DFT results

P63mc CdS(10-10) on F-43m AlAs(111)A / r2SCAN+rVV10 / work of separation (WoS) 1.22 J m⁻² / shortest distance across the interface 2.24 Å / interface dipole potential 0.600 eV
BP (100) covered by Cs2PbCl6 (100) / r2SCAN+rVV10 / shortest distance across the interface 2.11 Å